Simulation summary

| compound | symmetry | method | result |
|---|---|---|---|
| Ta4GaAlB2 | P-6m2 | r2SCAN | average QTAIM atomic volume of Ta 14.8 Å^3; average QTAIM atomic volume of Ga 19.2 Å^3; average QTAIM atomic volume of Al 17.9 Å^3; average QTAIM atomic volume of B 11.6 Å^3 |
| Hf5Te8 | C2/m | r2SCAN+rVV10 | average QTAIM atomic volume of Hf 15.4 Å^3; average QTAIM atomic volume of Te 36.3 Å^3 |
| monoclinic C17H18N2O | P21, monoclinic | r2SCAN+rVV10 | average QTAIM atomic volume of C 10.0 Å^3; average QTAIM atomic volume of H 6.3 Å^3; average QTAIM atomic volume of O 18.7 Å^3; average QTAIM atomic volume of N 10.9 Å^3 |
| KV3O8 | P21/m | r2SCAN | average QTAIM atomic volume of K 20.9 Å^3; average QTAIM atomic volume of V 6.7 Å^3; average QTAIM atomic volume of O 14.8 Å^3 |
| hexagonal MgHf4GaC2 | P-6m2, hexagonal | r2SCAN | average QTAIM atomic volume of Mg 11.2 Å^3; average QTAIM atomic volume of Hf 18.7 Å^3; average QTAIM atomic volume of Ga 23.8 Å^3; average QTAIM atomic volume of C 14.0 Å^3 |
| orthorhombic Mg5Rh6Al | Immm, orthorhombic | r2SCAN | average QTAIM atomic volume of Mg 5.1 Å^3; average QTAIM atomic volume of Rh 23.6 Å^3; average QTAIM atomic volume of Al 6.1 Å^3 |
| triclinic Li2AgMnBr6 | P1, triclinic | r2SCAN+U+rVV10 | average QTAIM atomic volume of Li 3.8 Å^3; average QTAIM atomic volume of Ag 18.1 Å^3; average QTAIM atomic volume of Mn 11.6 Å^3; average QTAIM atomic volume of Br 34.1 Å^3 |
| tetragonal MgNi4P3 | P4/mmm, tetragonal | r2SCAN | average QTAIM atomic volume of Mg 5.7 Å^3; average QTAIM atomic volume of Ni 11.7 Å^3; average QTAIM atomic volume of P 16.0 Å^3 |
| rhombohedral MnTiTe3 | R-3, rhombohedral | r2SCAN+rVV10 | average QTAIM atomic volume of Mn 13.2 Å^3; average QTAIM atomic volume of Ti 11.1 Å^3; average QTAIM atomic volume of Te 35.8 Å^3 |
| CsUPo2 | P63/mmc | r2SCAN+rVV10 | average QTAIM atomic volume of Cs 41.0 Å^3; average QTAIM atomic volume of U 26.2 Å^3; average QTAIM atomic volume of Po 53.6 Å^3 |
| GdMg | P4/mmm | r2SCAN | average QTAIM atomic volume of Gd 28.8 Å^3; average QTAIM atomic volume of Mg 27.7 Å^3 |
| tetragonal La2YCo2B2N3 | I4/mmm, tetragonal | r2SCAN | average QTAIM atomic volume of La 17.9 Å^3; average QTAIM atomic volume of Y 14.1 Å^3; average QTAIM atomic volume of Co 11.6 Å^3; average QTAIM atomic volume of B 6.6 Å^3; average QTAIM atomic volume of N 15.2 Å^3 |